Simulation summary

- wurtzite ZnO (P6_3mc, hexagonal), interstitial carbon atom (C_i), defect charge +1, spin magnetic moment 1 μB: r2SCAN (remark: rough, as an atom is too loosely held to be harmonic) on-site force constant of C (softest direction) 4.1 eV/Å², on-site force constant of C (intermediate direction) 11.0 eV/Å², on-site force constant of C (stiffest direction) 75.2 eV/Å²